Simulation summary

Crystal & Symmetry & Case & Method & Remark & Result \\
\hline
Ta$_5$Sb$_4$ & I4/m & neutral missing Ta atom (13-fold site), 27-atom supercell, Sb-rich conditions & r2SCAN meta-GGA & - & defect formation energy 1.43 eV \\
VMoF6 & R-3 & - & r2SCAN+rVV10 & - & calculated gap between filled and empty levels 0.553 eV \\
Nb$_3$AlC & Cmcm & neutral missing Nb atom (15-fold site), 30-atom host supercell, chemical potentials taken from the elemental phases & HSE06 hybrid DFT & doubtful: it includes the strain energy of another functional's geometry & defect formation energy 4.23 eV \\
rock salt GaTe & Fm$\bar{3}$m & - & GGA-PBEsol & doubtful & density of states within about 0.4 eV of the Fermi level 0.453 states/eV per atom \\